DFT results

Q: What does WC give for the C54 titanium disilicide(001) surface (Fddd) (10.7 Å thick film) (remark: doubtful: it includes the strain energy of another functional's geometry)?
A: The surface energy is 2.1 J/m².

Q: What does EAM (force field) give for the (001) surface of CoNi4 (C2/m) (10.5 Å film)?
A: The surface energy is 2.1 J/m².

Task: estimate the PBE result for the VNbO4(100) surface (Imm2) (8.0 Å thick film) (remark: doubtful).
Answer: density of states within about 0.2 eV of the Fermi level 0.200 states/eV per atom and spin polarisation near the Fermi level 99.99 %

Task: estimate the MACE-MPA-0 (machine-learned potential) result for Ge2BiSb3Te8 (Pm).
Answer: bulk modulus 39 GPa

Task: estimate the r²SCAN result for an Au-for-Hg substitution (AuHg) (next to 1 S and 3 Se) in HgZn2S2Se (P3m1) (substitution level 1/6) (remark: doubtful: the moment doesn't fit the electron count, so bands are partly filled on this k-mesh).
Answer: net spin moment of the cell 0.556 μB and largest spin moment on one atom 0.075 μB

Task: estimate the HSE06@PBE result for the (11-20) surface of Cs2BrCl (R-3m) (5.0 Å film).
Answer: calculated smallest direct gap 5.272 eV

Q: What does PET-MAD-S 1.6 (machine-learned potential) give for a 2D sheet of ordered MoS1.5Se0.5 (Cm) (1 layer thick) (remark: doubtful: it includes the strain energy of another functional's geometry)?
A: The formation energy is -0.9 eV per atom.

Task: estimate the PBE+D3(BJ) result for a neutral Mo-on-W antisite (MoW) (site 3 of 3) in ordered W0.75Mo0.25S0.5Se1.5 (P3m1) (pure-element reservoirs, 36-atom supercell).
Answer: formation energy -0.3 eV

Q: What does PBE give for a Sb-for-Se substitution (SbSe) (site 2 of 3) in ordered HgS0.5Se0.5 (P3m1) (substitution level 1/9)?
A: The lattice constant a is 4.341 Å, the lattice constant c is 21.47 Å, the mean distance from the doped site to its 4 nearest neighbours is 2.750 Å and the change in volume per atom is 0.977 %.

Q: What does r²SCAN give for the Ta5Nb(100) surface (P2/m) (8.5 Å thick film)?
A: The work function is 3.8 eV.

Q: What does PBEsol give for the ZrSiC2(11-20) surface (P3m1) (6.6 Å thick film) (remark: doubtful: the cells may differ in a second way, such as a distortion that only some of them made, so their differences needn't come from the stated change)?
A: The surface energy is 1.4 J/m².

Task: estimate the PBEsol result for the (100) surface of In2Ga3As5 (C2) (4.6 Å film).
Answer: surface energy 0.9 J/m²